Within ωB97M-V/SMD//B3LYP-D4, the aqueous oxidation of the Ge-Ge bond of GeH(GeH3)(SiH3)-GeH3 (a cluster model of SiGe) by peracetic acid (3 further explicit waters, etchant at 1 mol/L, one-step oxidation) (remark: this method missed its lab check; the change with temperature is unreliable; B3LYP-D4 and ωB97M-V disagree, so the saddle may be misplaced; probably too high, as this functional overestimates saddles with a long O-O bond; ωB97M-V's barriers for Ge and SiGe are far above those from measured etch rates) is found to have a Gibbs energy barrier at 80 °C (largest rise from the reactants or any minimum reached first) of 163.8 kJ/mol and a log10 of the Eyring rate per bond in s⁻¹ (80 °C, 1 mol/L of etchant) of -11.4.